First-principles data

ordered Hf0.25Zr0.75Bi [Pmmn], sodium on the hafnium site, 1 in 4
functional: HSE03
density of states within about 0.4 eV of the Fermi level: 0.499 states/eV per atom

BaPd2Al [R-3m]
functional: HSE
density of states within about 0.4 eV of the Fermi level: 0.410 states/eV per atom

D019 WIr3, silver on the iridium site, 1 in 18
functional: GGA-PBEsol
density of states within about 0.4 eV of the Fermi level: 0.586 states/eV per atom

MoP [P-6m2], zinc on the molybdenum site, 1 in 27
functional: vdW-DF-cx
density of states within about 0.4 eV of the Fermi level: 0.411 states/eV per atom

MnPd7 [Fm-3m], neutral manganese vacancy defect, 32-atom cell
functional: r²SCAN
remark: not the ground state
density of states within about 0.4 eV of the Fermi level: 0.987 states/eV per atom
spin polarisation near the Fermi level: -29.58 %
largest spin moment on one atom: 4.369 μB

TiAl2 [Cmmm], V substituting for Al (site 1 of 3), 1 in 24
functional: HSE
density of states within about 0.4 eV of the Fermi level: 0.355 states/eV per atom
spin polarisation near the Fermi level: -2.32 %
largest spin moment on one atom: 2.095 μB

HfZrTa2Se8 [Cm], iodine on the selenium site (site 6 of 8), 1 in 16
functional: r2SCAN+SOC
density of states within about 0.4 eV of the Fermi level: 0.362 states/eV per atom

Nb3AlC2N2 [P3m1], neutral C vacancy (site 1 of 2), 32-atom cell
functional: rMS-RPBEl
density of states within about 0.4 eV of the Fermi level: 0.438 states/eV per atom

HfZr2TiSi8 [Amm2], tantalum on the zirconium site, 1 in 8
functional: HSE
density of states within about 0.4 eV of the Fermi level: 0.240 states/eV per atom

L12 TaCo3 [Pm-3m], beryllium on the cobalt site, 16.7% Be
functional: WC
density of states within about 0.4 eV of the Fermi level: 0.601 states/eV per atom

V5Au [Cmmm], palladium on the gold site, 1 in 4
functional: TM
density of states within about 0.4 eV of the Fermi level: 1.026 states/eV per atom

Ti4Ir3 [P63/m]
functional: GGA-PBEsol
density of states within about 0.4 eV of the Fermi level: 0.687 states/eV per atom
shear modulus (Hill average): 71.71 GPa
Young's modulus (Hill average): 191.9 GPa
elastic constant C11: 280.1 GPa
elastic constant C12: 127.4 GPa
elastic constant C13: 158.5 GPa

MnRuCoGa [F-43m], tin on the gallium site, 1 in 8
functional: GGA-PBEsol
density of states within about 0.4 eV of the Fermi level: 0.755 states/eV per atom
spin polarisation near the Fermi level: 73.63 %
net spin moment of the cell: 25.57 μB
largest spin moment on one atom: 2.708 μB

V2SnPt2Se10 [Cm]
functional: r2SCAN+D3(BJ)
density of states within about 0.4 eV of the Fermi level: 0.367 states/eV per atom
spin polarisation near the Fermi level: 49.00 %
largest spin moment on one atom: 1.514 μB

MnFe3N4 [I-42m]
functional: GGA-PBEsol
density of states within about 0.4 eV of the Fermi level: 0.799 states/eV per atom

YMn4Si2 [Cmmm], neutral silicon antisite on the manganese site (6-fold site), 28-atom cell
functional: GGA-PBEsol
density of states within about 0.4 eV of the Fermi level: 0.756 states/eV per atom
spin polarisation near the Fermi level: -1.48 %
net spin moment of the cell: 2.168 μB
largest spin moment on one atom: 0.664 μB